We ran GFN1-xTB (tight binding) on NbPtS₄ (P2/m) (remark: doubtful: the cell and its end members may not have kept one structure) and found that its mixing energy relative to PtS₂ and NbS₂ in the P3̄m1 structure is -107.3 meV/atom.
We ran r2SCAN+D3(BJ) on Nb₃PtS₈ (P3̄m1) (remark: doubtful: the cell and its end members may not have kept one structure) and found that its mixing energy relative to PtS₂ and NbS₂ in the P3̄m1 structure is 106.5 meV/atom.